First-principles data

r²SCAN run on Ti2MoMn3 (P4/mmm) finished: NN Mo–Mn separation = 2.55 angstrom, NN Ti–Mn separation = 2.58 angstrom
r²SCAN+rVV10 run on K2NbI4Br2 (C2/m) finished: net magnetic moment μ = 0.0 μ_B/atom
r²SCAN run on Mn2Au8Ga (C2/m) finished: occupation n_3d per Mn atom = 5.4, normalized first moment of the occupied Mn 3d projected density of states about EF = -3.60 eV, occupation n_5d per Au atom = 9.7, normalized first moment of the occupied Au 5d projected density of states about EF = -4.76 eV, occupation n_4s per Ga atom = 1.5, normalized first moment of the occupied Ga 4s projected density of states about EF = -6.30 eV
r²SCAN+U+rVV10 run on Fr3Mn2Br8 (R-3m) finished: average volume per atom = 38 Å³ per atom
r²SCAN run on Sc3ZnO (Cmcm) finished: average Bader volume of Sc = 13.4 Å^3, average Bader volume of Zn = 30.0 Å^3, average Bader volume of O = 12.7 Å^3
r²SCAN shifted to the HSE06 gap run on Li2CeTmSe4 (P2/m) finished: index of refraction for 589 nm light polarized perpendicular to the bc-plane = 2.30, real part of the refractive index for E ∥ b at 589 nm = 2.41, RI at 589 nm (along c) = 2.42
r²SCAN run on Ca6NpO8 (Fm-3m), 237Np Mössbauer spectrum finished: isomer shift at Np nuclei (NpAl2 standard) = -13 mm/s, Np quadrupole interaction eQV_zz = 0.00 mm/s
r²SCAN run on Tm3Ir4Ge13 (Pm-3n) finished: D_calc = 10.3 g/cm³
r²SCAN run on Na3Li4Sn2 (P-3m1) finished: CIELAB lightness = 62, CIELAB a* = 16, CIE b* = -6, C* value in CIELAB color space = 17
r²SCAN+rVV10 shifted to the HSE06 gap run on C18H10Cl2O2S2 (P-1) finished: index of refraction at 589 nm along a principal axis tilted 41° from a = 2.52, n(589 nm) at 47° from c = 1.87, real part of the refractive index at 589 nm with the electric field 34° off the b axis = 2.21
r²SCAN run on Ba4Pd3NbO12 (R-3m) finished: mean Bader charge on barium atoms = 1.63 e, mean Bader charge on palladium atoms = 1.36 e, mean Bader charge on niobium atoms = 2.79 e, mean Bader charge on oxygen atoms = -1.12 e
r²SCAN + SOC run on Th3P4-type Th3As4 finished: magnitude of the valence-band spin splitting = 0.00 meV, energy separation of the spin-split conduction bands = 4 meV